Simulation summary

Task: estimate the GFN1-xTB (tight binding) result for CuAgZnBr4 (No. 1) (P1 configuration, 67% heteroatomic pairs) (remark: doubtful).
Answer: directional harmonic mean hole mass ⟨1/mh*⟩⁻¹ 3.394 m₀

Task: estimate the r2SCAN meta-GGA result for CsCuZnSe2 (No. 67) (remark: doubtful).
Answer: directional harmonic mean hole mass ⟨1/mh*⟩⁻¹ 1.324 m₀

Task: estimate the r2SCAN meta-GGA result for CsKTl2Se4 (I4).
Answer: directional harmonic mean hole mass ⟨1/mh*⟩⁻¹ 0.710 m₀ and energy relative to the I422 ordering with 100% unlike pairs -2.746 meV atom⁻¹

Task: estimate the SCAN result for ordered In0.25Ga0.5Al0.25As (No. 82).
Answer: directional harmonic mean hole mass ⟨1/mh*⟩⁻¹ 0.133 m₀

Task: estimate the DFT-LDA result for carbon dioxide (CO2) (No. 136) (external pressure of 8 GPa) (remark: doubtful).
Answer: directional harmonic mean hole mass ⟨1/mh*⟩⁻¹ 1.614 m₀

Q: What does mBJ give for Sn3GeO8 (Pmmm) (+1% biaxial strain in the (010) plane)?
A: The directional harmonic mean hole mass ⟨1/mh*⟩⁻¹ is 2.137 m₀.

Task: estimate the r2SCAN meta-GGA result for TlPbI2Br (No. 47) (external pressure of 1.5 GPa).
Answer: directional harmonic mean hole mass ⟨1/mh*⟩⁻¹ 0.312 m₀

Task: estimate the rVV10 result for carbon disulfide (CS2) (No. 62).
Answer: directional harmonic mean hole mass ⟨1/mh*⟩⁻¹ 1.522 m₀

Q: What does SCAN give for PbAg2C2O6 (No. 147) (remark: doubtful)?
A: The directional harmonic mean hole mass ⟨1/mh*⟩⁻¹ is 4.248 m₀.

Task: estimate the rev-vdW-DF2 result for Bi3Se3O2 (I4/mmm) (remark: doubtful: the gap is so narrow that the bands may be inverted).
Answer: directional harmonic mean hole mass ⟨1/mh*⟩⁻¹ 0.774 m₀

Task: estimate the DFT (PBEsol) result for K6Na6BiSb3 (Cm) (remark: doubtful: the gap is so narrow that the bands may be inverted).
Answer: directional harmonic mean hole mass ⟨1/mh*⟩⁻¹ 0.307 m₀

Q: What does DFT (PBEsol) give for NaSrHfNbO6 (No. 216) (remark: doubtful)?
A: The directional harmonic mean hole mass ⟨1/mh*⟩⁻¹ is 1.467 m₀.

Q: What does optB88-vdW give for W2MoSe6 (P-6m2) (at 2 GPa)?
A: The directional harmonic mean hole mass ⟨1/mh*⟩⁻¹ is 0.876 m₀.

Q: What does r²SCAN+D3(BJ) give for ordered Mo0.25W0.75S2 (No. 44) (-1% uniaxial deformation along [100])?
A: The directional harmonic mean hole mass ⟨1/mh*⟩⁻¹ is 0.684 m₀, the energy relative to the unstrained structure is 1.426 meV atom⁻¹ and the uniaxial stress (tension positive) is -2.467 GPa.

Q: What does DFT (PBEsol) give for Zn2AlNO2 (No. 36)?
A: The directional harmonic mean hole mass ⟨1/mh*⟩⁻¹ is 0.976 m₀, the isotropic shear modulus μ (Hill approximation) is 61.30 GPa, the Hill-averaged Young's modulus is 162.9 GPa, the νH is 0.329 and the isotropic aggregate VP is 6.944 km/s.

Q: What does r2SCAN meta-GGA give for BaYSe2Cl (P4/mmm)?
A: The directional harmonic mean hole mass ⟨1/mh*⟩⁻¹ is 0.527 m₀, the isotropic shear modulus μ (Hill approximation) is 25.13 GPa, the Hill-averaged Young's modulus is 64.38 GPa, the elastic stiffness coefficient c11 is 105.9 GPa and the elastic stiffness coefficient c12 is 26.05 GPa.

Q: What does TASK give for CN (No. 58) (external pressure of 8 GPa)?
A: The directional harmonic mean hole mass ⟨1/mh*⟩⁻¹ is 0.547 m₀.

Q: What does GLLB-SC give for Ga5Al3Te3Se5 (P3m1) (at 1 GPa)?
A: The directional harmonic mean hole mass ⟨1/mh*⟩⁻¹ is 0.303 m₀.

Q: What does GLLB-SC give for ordered AlP0.5Sb0.5 (No. 122) (-0.8% uniaxial deformation along [100])?
A: The directional harmonic mean hole mass ⟨1/mh*⟩⁻¹ is 0.411 m₀.

Q: What does r2SCAN meta-GGA give for ordered Al0.5Ga0.5N (No. 156) (-2.4% uniaxial deformation along [11-20])?
A: The directional harmonic mean hole mass ⟨1/mh*⟩⁻¹ is 0.629 m₀, the energy relative to the unstrained structure is 6.649 meV atom⁻¹ and the uniaxial stress (tension positive) is -8.077 GPa.

Task: estimate the mBEEF result for a 2D form of C3NH5Br (remark: doubtful).
Answer: directional harmonic mean hole mass ⟨1/mh*⟩⁻¹ 4.988 m₀

Task: estimate the DFT (PBEsol) result for vacancy-ordered double perovskite cesium platinum iodide ((111) in-plane biaxial strain of +0.75%) (remark: doubtful).
Answer: directional harmonic mean hole mass ⟨1/mh*⟩⁻¹ 0.778 m₀

Q: What does SCAN+rVV10 give for silver tantalate (AgTaO3) (No. 221) (fixed KTaO3 cell)?
A: The directional harmonic mean hole mass ⟨1/mh*⟩⁻¹ is 1.626 m₀.

Q: What does SCAN give for Ga2Si2O7 (No. 12)?
A: The directional harmonic mean hole mass ⟨1/mh*⟩⁻¹ is 1.627 m₀.